tetragonal rhenium molybdenum oxide (ReMoO₆) (P4mm, tetragonal), F(O) center (next to 2 Re), dopant: F, 16.7% by PBEsol => average DOS within approximately ±0.4 eV of the Fermi level 0.300 states/eV per atom
FeSe (iron monoselenide), two-dimensional crystal by PBE (remark: doubtful) => average DOS within approximately ±0.4 eV of the Fermi level 0.752 states/eV per atom
trigonal hafnium niobium tin sulfide (HfNbSnS₆) (P3m1, trigonal), P(S) center (site 5 of 6), substituted fraction x = 1/24 by r2SCAN => average DOS within approximately ±0.4 eV of the Fermi level 0.212 states/eV per atom
CoNi3Si8 (Cmmm), Cu substituting for Ni (site 1 of 2), 1 in 6 by PBE => average DOS within approximately ±0.4 eV of the Fermi level 0.270 states/eV per atom
trigonal titanium tantalum aluminum carbide (Ti₅TaAl₂C₄) (P3m1, trigonal) by r2SCAN => average DOS within approximately ±0.4 eV of the Fermi level 0.309 states/eV per atom
Nb5W3C8 (I4/mmm) by PBEsol => average DOS within approximately ±0.4 eV of the Fermi level 0.402 states/eV per atom
triclinic niobium selenide (Nb₂Se₃) (P-1, triclinic), Seᵢ× center, 30 atoms per supercell by GFN1-xTB (tight binding) => average DOS within approximately ±0.4 eV of the Fermi level 1.104 states/eV per atom
hexagonal niobium molybdenum selenide (NbMoSe₄) (P-6m2, hexagonal) by rSCAN => average DOS within approximately ±0.4 eV of the Fermi level 0.391 states/eV per atom